Calculated properties

NZn$_4$ (#221) | vdW-DF2 | cell volume per atom 16.7 A^3/atom
Al$_2$Ga$_4$P$_3$Sb$_3$ (#156) | HISS | calculated energy band gap 0.52 eV
AlIn$_2$PTe$_3$ (#8) | PBEsol | cell volume per atom 30.1 A^3/atom
Ba$_4$CdZn (#65), -1.5% biaxial strain parallel to (001) | r2SCAN | a-axis length 5.885 angstrom | b 15.16 angstrom | c 6.021 angstrom | ρ$_{calc}$ 4.497 g/cm3 | average nearest-neighbor distance ⟨d$_{NN}$⟩ 3.524 angstrom | minimum distance from Ba to its nearest neighbors 3.520 angstrom